Calculations on HBr adsorbed on the clean α-MoO3(010) surface (coverage 0.77 per nm², intact) with RPBE-D3//r2SCAN+rVV10 (remark: not checked against measurements) yield an adsorption energy (negative if bound) of -0.16 eV.
Calculations on gaseous InMe(iPr) (name: isopropyl(methyl)indium) with PBE0-D3(BJ)//ωB97X-D3(BJ) (remark: not checked against measurements) yield a vertical ionization energy of 6.59 eV, an adiabatic ionization energy of 5.67 eV, a vertical electron affinity of 0.81 eV, an adiabatic electron affinity of 1.19 eV and an anion vertical detachment energy of 1.38 eV.
With HSE06 (partly with r2SCAN force constants) + T-matrix and Boltzmann transport, we obtain for B on Mg's site in MgO [Fm-3m] (neutral, 1 unpaired electron, B relaxed off the site, 1e20 defects/cm³) (remark: the same calculation in r2SCAN missed its lab check; leaves out scattering by the defect's spin or reorientation) a lattice thermal conductivity at 200 K of 61.1 W/(m K), a lattice thermal conductivity at 400 K of 31.2 W/(m K) and a lattice thermal conductivity at 600 K of 20.8 W/(m K).
Calculations on CH3Cl adsorbed on the Al-terminated θ-CuAl2(001) surface with RPBE//rev-vdW-DF2 (remark: the same calculation in rev-vdW-DF2 missed its lab check) yield an adsorption energy (negative if bound) of 0.05 eV and a formation energy (against CH4(g), HCl(g) and H2(g)) of 0.98 eV.
Calculations on the gas-phase reaction Hf(MeCp)2Me(OMe) + NH3 → Hf(MeCp)Me(NH2)(OMe) + MeCpH with ωB97M(2)//PBE0-D3(BJ) (remark: not checked against measurements; the barrier from the reactants' complex may be much higher) yield an activation enthalpy at 298 K (one step, from separated reactants) of 145.2 kJ/mol.
Calculations on the Si-N cleavage reaction in the SiN_x wet etch by aqueous HF (model cluster SiF3-NH2) (3 further explicit waters, etchant at 1 mol/L, associative path) with r2SCAN-D4/SMD//B3LYP-D4 (remark: this method missed its lab check) yield a Gibbs energy of the reactant complex relative to the separated reactants (25 °C) of 25.1 kJ/mol, a Gibbs energy of the first transition state relative to the separated reactants (Si-F forms and 2 H transfers, 25 °C) of 26.6 kJ/mol, a Gibbs energy of the first intermediate relative to the separated reactants (adduct, 25 °C) of -12.4 kJ/mol, a Gibbs energy of the second intermediate relative to the separated reactants (adduct, 25 °C) of -56.3 kJ/mol, a Gibbs energy of the third transition state relative to the separated reactants (Si-O forms, 25 °C) of -42.3 kJ/mol and a Gibbs energy of the third intermediate relative to the separated reactants (adduct, 25 °C) of -82.9 kJ/mol.
Calculations on substitutional lithium on the indium site in zinc-blende InP (with the pure elements as reservoirs) with rev-vdW-DF2 with HSE06 band edges (remark: not checked against measurements) yield a formation energy with Fermi level in mid gap of 0.70 eV and a most stable charge with Fermi level in mid gap of -2 e.
Calculations on a Zn atom (bonded to 3 O and 1 H; to 4 O without the defect; 1.76 Å from the defect) at an O vacancy holding two H (charge 0; as two H on metals; the missing O was bonded to 1 In, 1 Ga and 1 Zn; nearest metals Ga at 2.0 Å, Zn at 2.2 Å, In at 2.2 Å, Ga at 3.0 Å and Zn at 3.7 Å) in amorphous InGaZnO4 of low density (4.75 g/cm³) with r2SCAN (remark: not checked against measurements; a learned potential made the glass; with the core hole its sign may differ) yield an initial-state Zn 1s binding-energy shift (relative to its element's mean in the defect-free film) of 0.09 eV and an initial-state Zn 1s binding-energy shift (relative to the same atom without the defect) of 0.61 eV.
With PBEsol, we obtain for the band of the twist of CH2 bonded to two C (mixed with the twist of CH2 bonded to C and Si; one mode per cell) at the reacting site after the step Si-H* + Si(nPr)Cl3 → Si-Si(nPr)Cl2* + HCl on H-passivated Si(100)-2×1 surface made up of H–Si–Si–H dimers (1.2 nm² cell) (remark: the product may have lower forms) a harmonic wavenumber of 1263 cm-1.
Calculations on a supported Cu_6 cluster on θ-TaN(0001) terminated by a complete NH layer at the next N positions (lowest form found, unreacted with the surface) with r2SCAN+rVV10 (remark: this method missed its lab check; a lower flat form between the capping groups may have been missed; the program warned about an electronic state; the slab's magnetism may be an artefact; a cluster changed between flat and heaped in this method; an idealized termination) yield a binding energy per atom against isolated adatoms (positive if bound) of 0.59 eV, an energy to detach one atom as an isolated adatom of 1.01 eV, an energy per atom relative to the bulk metal of 1.56 eV, a binding energy per atom against free atoms (positive if bound) of 2.58 eV, an energy to split into adsorbed clusters of 4 and 2 atoms of 1.69 eV and an energy to split into adsorbed clusters of 3 and 3 atoms of 0.99 eV.
Calculations on an S atom (in OS; bonded to O, and to 2 Cu of the surface) of reacted SOCl2 (split into OS (on Cu) and 2 × Cl (on Cu)) on bare (111)-oriented copper surface (coverage 1.14 per nm²) with r2SCAN on r2SCAN+rVV10 geometries (remark: other products may be lower) yield a Bader charge of S (ground state) of 0.42 e, a Bader charge of S (with the core hole, counting its charge) of 0.20 e and an adsorbate's gain of Bader electrons with the core hole (which overstates the charge transfer) of 0.94.
With r2SCAN+rVV10, we obtain for the short-circuited W(110)/Pca2_1-Hf0.5Zr0.5O2(001)/W(110) heterostructure (8 cation planes thick, ordered alloy, bcc W strained to fit the film, abrupt single-domain model, polarization counted from cubic fluorite, with 1 O added for each outermost cation at its top interface, polarized away from the top interface, planes counted from the interface that the polarization points away from) (remark: not checked against measurements) a density of states at the Fermi level in cation plane 1 of 0.032 per eV per cation, a density of states at the Fermi level in cation plane 2 of 0.0016 per eV per cation, a density of states at the Fermi level in cation plane 3 of 0.00010 per eV per cation, a density of states at the Fermi level in cation plane 4 of 1.2e-05 per eV per cation, a density of states at the Fermi level in cation plane 5 of 4.9e-05 per eV per cation and a density of states at the Fermi level in cation plane 6 of 0.00062 per eV per cation.
With r2SCAN+rVV10, we obtain for the reaction Ni* + Hacnac(g) → Ni(acnac)* + H* (on O) (acnac = 4-iminopent-2-en-2-olate) at a top Ni atom (originally bonded to 5 O) on clean NiO(100) surface (1.38 nm² cell) (remark: not checked against measurements) a reaction energy of the ligand's uptake of -1.20 eV.
With ωB97M-V/SMD//B3LYP-D4 with 12 explicit outer waters, we obtain for the exchange reaction C2H4O2 + [MoO3(C2H3O2)(H2O)]⁻ ⇌ H2O + [MoO3(C2H3O2)(C2H4O2)]⁻ in aq. solution (ligand, in any protonation state: acetate) (remark: not checked against measurements, and ωB97M-V/SMD's mean absolute error on binding constants is 1.8 log units) a log10 of the equilibrium constant at 25 °C of -0.5 and a standard Gibbs energy of reaction at 25 °C of 2.7 kJ/mol.
Calculations on a free pair of neutral gallium and thallium atoms (lowest electronic state found, spin-unrestricted) with scalar-relativistic r2SCAN yield a net number of unpaired spins (0.9 Å apart) of 0.00, a net number of unpaired spins (1 Å apart) of 2, a net number of unpaired spins (1.1 Å apart) of 2, a net number of unpaired spins (1.2 Å apart) of 2, a net number of unpaired spins (1.3 Å apart) of 2 and a net number of unpaired spins (1.4 Å apart) of 2.
With r2SCAN, we obtain for interstitial C next to interstitial C in 4H-SiC [P63mc] (4H polytype, charge 0, Cs symmetry, local vibrational mode: the highest of 7, shared by the defect's C and C) an isotope shift of the harmonic wavenumber (¹³C in place of ¹²C at both of the defect's C) of -55.4 cm-1 and an isotope shift of the harmonic wavenumber (¹³C in place of ¹²C at a C 1.42 Å from the defect's C) of -6.0 cm-1.
With ωB97M-V without VV10//ωB97X-D3(BJ), we obtain for gaseous Si(CF3)F2 (name: difluoro(trifluoromethyl)silicon) a dipole moment of 1.54 D.
With a collision-limit estimate on ωB97M(2)//PBE0-D3(BJ), we obtain for the gas-phase reaction AlMe2Cl(PH3) → AlMe2Cl + PH3 (remark: not checked against measurements; at the collision or kT/h limit) a log10 of an upper bound on the high-pressure rate constant in s⁻¹ (400 °C) of 13.1.
Calculations on cleavage through a sheet of interstitial He in the (10-10) plane of AlN [P63mc] (wurtzite structure, 1.62 He per nm² or 1 per 4 primitive cells of the plane, neutral cell, cut between atomic planes 1.79 Å apart, with Al and N outermost on both sides, with He in the crystal before cleaving) with r2SCAN yield a Bader charge of He of -0.11 e, a shortest He-Al distance of 1.991 Å and an expansion normal to the sheet of 0.03 Å.
Calculations on an O atom (bonded to 1 In, 1 Ga and 1 Zn; 3.95 Å from the defect) at interstitial H (charge +1; as a hydroxyl; nearest metals Ga at 2.4 Å, Ga at 2.7 Å, In at 2.8 Å, Ga at 3.1 Å and Ga at 3.4 Å) in amorphous InGaZnO_x (In/Ga/Zn molar ratio 3/2/1) with r2SCAN (remark: such values missed their lab check; a learned potential made the glass) yield a quadrupole coupling C_Q of ¹⁷O of 4.96 MHz and a field-gradient asymmetry η of 0.35.
With HSE06 on r2SCAN+rVV10 geometries, we obtain for layered hexagonal (held flat) AlN with Y on 8.33% of the cation sites, with the dopants confined to every second basal plane (stress-free, Al44Y4N48 cell) (remark: not checked against measurements) a highest filled level relative to the wurtzite phase's (aligned at the anions) of 1.19 eV and a lowest empty level relative to the wurtzite phase's (aligned at the anions) of 0.13 eV.
Calculations on an O atom (of a hydroxyl; neighbours Ga at 2.12 Å (which has 5 O), In at 2.23 Å (5 O), In at 2.25 Å (5 O); H at 0.989 Å; 0.99 Å from the defect) at interstitial H (charge +1; as a hydroxyl; nearest metals In at 2.4 Å, Ga at 2.6 Å, In at 2.7 Å, In at 2.9 Å and Ga at 3.2 Å) in amorphous ternary oxide containing indium and gallium in a mole ratio of 3 to 1 (1 eV broadening, energy scale calibrated to ZnO's measured peak) with LAK with a full core hole on r2SCAN geometries (remark: not checked against measurements; a learned potential made the glass) yield a peak cross-section of the O K-edge absorption (1st of 2 peaks) of 1.41 Mb and a peak cross-section of the O K-edge absorption (2nd of 2 peaks) of 0.91 Mb.
With transition-state theory on HSE06-D3(BJ)//r2SCAN+rVV10, we obtain for the reaction O-H* + HfCp(OMe)3 → O-Hf(OMe)3* + CpH (HfCp(OMe)3 = (cyclopentadienyl)trimethoxohafnium) on a-HfO2 (6.7 OH/nm²) (1.19 nm² cell, gas at 10 Pa) (remark: r2SCAN+rVV10 missed its lab check on sticking probabilities; one patch of a glass that a learned potential made; with estimated vibrations) a log10 of the net rate per site in s⁻¹, ignoring competing reactions (150 °C) of 0.7, a log10 of the net rate per site in s⁻¹, ignoring competing reactions (250 °C) of 3.1, a log10 of the net rate per site in s⁻¹, ignoring competing reactions (350 °C) of 4.0 and a log10 of the net rate per site in s⁻¹, ignoring competing reactions (450 °C) of 3.7.
Calculations on an O atom (neighbours Zn at 1.97 Å (which has 4 O), Zn at 2.02 Å (4 O), In at 2.17 Å (4 O), In at 2.34 Å (6 O); 2.89 Å from the defect) at an O vacancy (charge +1; the missing O was bonded to 2 In and 2 Zn; nearest metals In at 2.0 Å, Zn at 2.3 Å, Zn at 2.5 Å, In at 2.7 Å and Zn at 3.2 Å) in amorphous ternary oxide containing indium and zinc in a mole ratio of 1 to 2 with r2SCAN (remark: not checked against measurements; a learned potential made the glass; it may ionize in a larger cell; this form is never the stable one in HSE06) yield an isotropic ¹⁷O hyperfine coupling of -63.4 MHz, a principal ¹⁷O hyperfine value (smallest in size) of -52.0 MHz, a principal ¹⁷O hyperfine value (middle in size) of -52.2 MHz and a principal ¹⁷O hyperfine value (largest in size) of -86.0 MHz.
With rev-vdW-DF2, we obtain for the elementary step Ru(C2H5)Cl(CO)3(ads) + H(ads) → RuCl(CO)3(ads) + C2H6(ads) on the Al-terminated (100) surface of RuAl (remark: this method puts whole depositions too far uphill) a reaction energy (each species adsorbed separately) of -0.85 eV.
With r2SCAN ΔSCF on r2SCAN+rVV10 geometries, we obtain for an O atom (in Cl3H2Hf2O3; bonded to H and Hf; accepting an H bond from O) of the adsorbed product of the step Hf-O-H* + HfCl4 → Hf-O-HfCl3* + HCl (earlier: HfCl4 binds at O-H and loses Cl as HCl, then H2O replaces the grafted group's Cl with OH, releasing HCl (three times)) on low-cristobalite SiO2 (101) facet terminated by single silanols at 4.9/nm² (coverage 0.61 per nm²) (remark: not checked against measurements; the product may have lower forms) a core-level O 1s binding-energy shift (relative to O bonded to 2 H in gaseous H2O) of -1.73 eV, an initial-state part of the O 1s shift (relative to O bonded to 2 H in gaseous H2O) of 0.84 eV and a final-state (screening) part of the O 1s shift (relative to O bonded to 2 H in gaseous H2O) of -2.57 eV.
Calculations on solid C4H9F3Ge (SMILES [CH3][Ge]([CH3])([CH3])[C](F)(F)F) (molecular crystal, space group P21/m, 2 formula units per primitive cell, hypothetical packing copied from the Si analogue) with PBE0-D4//rev-vdW-DF2 (remark: the same calculation in rev-vdW-DF2 missed its lab check on differences between like compounds) yield a static sublimation energy (no vibrations) of 49.7 kJ/mol, a sublimation enthalpy at 298 K of 44.4 kJ/mol and a D4 dispersion part of the static sublimation energy of 46.8 kJ/mol.
With HSE06, we obtain for substitutional hydrogen on the arsenic site in zinc-blende GaAs [F-43m, #216] (charge -2, H relaxed off the site, like an interstitial beside a vacancy) (remark: from a small supercell, whose images affect the defect strongly) a distance from H to Ga (the nearest Ga among the neighbors of H and of its starting site) of 1.61 Å, a distance from H to Ga (the 2nd nearest Ga among the neighbors of H and of its starting site) of 1.89 Å, a distance from H to Ga (the 3rd to 4th nearest Ga among the neighbors of H and of its starting site) of 3.05 Å and a distance from H to As (the 2 nearest As among the neighbors of H and of its starting site) of 3.19 Å.
With RPBE//rev-vdW-DF2, we obtain for the reaction NbCp(CO)3* → Nb(CO)3* + (Cp)* on Si-terminated NbSi2(10-12) (remark: this method puts whole depositions too far uphill; the surface itself rearranges) a reaction energy (each species adsorbed separately) of -0.01 eV.
Calculations on a free pair of neutral magnesium and lutetium atoms (lowest electronic state found) with scalar-relativistic r2SCAN yield a highest occupied orbital energy (0.25 Å apart) of -3.57 eV, a highest occupied orbital energy (0.3 Å apart) of -3.00 eV, a highest occupied orbital energy (0.35 Å apart) of -2.85 eV, a highest occupied orbital energy (0.4 Å apart) of -2.77 eV, a highest occupied orbital energy (0.45 Å apart) of -2.73 eV and a highest occupied orbital energy (0.5 Å apart) of -2.72 eV.
Calculations on the gas-phase reaction Co(acac)2 → Co(acac) + acac (acac: acetylacetonato) with a collision-limit estimate on r2SCAN-D4//PBE0-D3(BJ) (remark: not checked against measurements) yield a log10 of an upper bound on the high-pressure rate constant in s⁻¹ (200 °C) of -27.0, a log10 of an upper bound on the high-pressure rate constant in s⁻¹ (300 °C) of -18.6 and a log10 of an upper bound on the high-pressure rate constant in s⁻¹ (400 °C) of -12.8.
With optB88-vdW//rev-vdW-DF2, we obtain for C2H6* → C2H5* + H* on the Si-terminated tetragonal WSi2(112) surface (remark: not checked against measurements) a reaction energy (each species adsorbed separately) of -0.88 eV.